| compound | space group | method | result |
|---|---|---|---|
| Sc2TiRh5B2 | P4/mbm | r2SCAN | magnitude of CQ(Ti) 3.11 MHz; frequency of the uppermost Ti NQR line 0.666 MHz; principal EFG component Vzz at the B site -0.26 ×10²¹ V/m²; ηQ(B) 0.27; magnitude of CQ(B) 0.256 MHz; frequency of the uppermost B NQR line 0.130 MHz |
| EuMg2Sb2 | P-3m1 | r2SCAN+rVV10 | magnitude of CQ(Mg) 0.200 MHz; frequency of the uppermost Mg NQR line 0.060 MHz; principal EFG component Vzz at the Sb site 0.23 ×10²¹ V/m²; ηQ(Sb) 0.00; magnitude of CQ(Sb) 3.00 MHz; frequency of the uppermost Sb NQR line 0.901 MHz |
| K2La2USe6 | C2/m | r2SCAN+rVV10 | magnitude of CQ(La) 28.3 MHz; frequency of the uppermost La NQR line 6.06 MHz |
| HfZrTiNi2Pd2As4 | Pm | r2SCAN | magnitude of CQ(Zr) 6.15 MHz; frequency of the uppermost Zr NQR line 1.84 MHz; principal EFG component Vzz at the Ti site -1.46 ×10²¹ V/m²; ηQ(Ti) 0.71; magnitude of CQ(Ti) 8.72 MHz; frequency of the uppermost Ti NQR line 1.77 MHz |
| BiCuO(AsO4) | P-1 | r2SCAN+U | magnitude of CQ(Cu) 102 MHz; frequency of the uppermost Cu NQR line 52.2 MHz; principal EFG component Vzz at the As site -2.75 ×10²¹ V/m²; ηQ(As) 0.71; magnitude of CQ(As) 20.7 MHz; frequency of the uppermost As NQR line 11.2 MHz |
| Lu5Ge3O | P63/mcm | r2SCAN | magnitude of CQ(O) 0.566 MHz; frequency of the uppermost O NQR line 0.170 MHz |
| SrCoZn2Ga | P4/mmm | r2SCAN | magnitude of CQ(Co) 12.0 MHz; frequency of the uppermost Co NQR line 2.57 MHz; principal EFG component Vzz at the Zn site -11.8 ×10²¹ V/m²; ηQ(Zn) 0.10; magnitude of CQ(Zn) 34.7 MHz; frequency of the uppermost Zn NQR line 10.4 MHz |
| MoInSn | Fddd | r2SCAN | magnitude of CQ(In) 529 MHz; frequency of the uppermost In NQR line 83.2 MHz; principal EFG component Vzz at the Sn site -24.9 ×10²¹ V/m²; ηQ(Sn) 0.67 |
| BaCu2F8 | I422 | r2SCAN | magnitude of CQ(Cu) 124 MHz; frequency of the uppermost Cu NQR line 62.0 MHz; principal EFG component Vzz at the F site 20.8 ×10²¹ V/m²; ηQ(F) 0.08 |
| Cu2CoSiS4 | I-42m | r2SCAN | magnitude of CQ(S) 16.7 MHz; frequency of the uppermost S NQR line 8.45 MHz |
| SrVTeO6 | P-31c | r2SCAN | magnitude of CQ(O) 5.33 MHz; frequency of the uppermost O NQR line 1.55 MHz |
| HgGaSbTe | R3m | r2SCAN+rVV10 | magnitude of CQ(Sb) 6.09 MHz; frequency of the uppermost Sb NQR line 1.83 MHz; principal EFG component Vzz at the Te site 17.5 ×10²¹ V/m²; ηQ(Te) 0.00 |